DFT results

r2SCAN predicts that BaScS2F (P4/mmm) has an elastic stiffness C11 of 148 GPa, an elastic stiffness C12 of 41.3 GPa, an elastic stiffness C13 of 34.7 GPa, an elastic stiffness C33 of 165 GPa, an elastic stiffness C44 of 42.3 GPa and an elastic stiffness C66 of 43.0 GPa.

r2SCAN predicts that Sr2CuIn8 (P4/mmm) has an elastic stiffness C11 of 69.7 GPa, an elastic stiffness C12 of 29.6 GPa, an elastic stiffness C13 of 29.8 GPa, an elastic stiffness C33 of 67.9 GPa, an elastic stiffness C44 of 18.0 GPa and an elastic stiffness C66 of 26.3 GPa.

r2SCAN gives Nb2VW3Mo6 (Immm) a CIELAB lightness L* of 81, a CIE a* of 2, a colour coordinate b* of 0.00 and a chroma (C*ab) of 2.

r2SCAN gives RhTi3S6 (R-3) an ε″ (interband, 3 eV) of 9.5 and an ε″ (interband, 5 eV) of 8.6.